1. aluminum nitride, Co_Al, charge -1, spin 3/2, about C3v symmetry, nucleus: N with 4 Al at 1.89 to 1.90 Å, 3.09 Å from the atom with the most spin: DD-PBE0 on HSE06 geometries ¹⁴N isotropic hyperfine coupling constant 0.66 MHz, ¹⁴N anisotropic hyperfine constant b (A∥ = a + 2b) 0.30 MHz, ¹⁴N NQCC -0.02 MHz, site spin magnetisation (Voronoi-cell integration) 0.009 electrons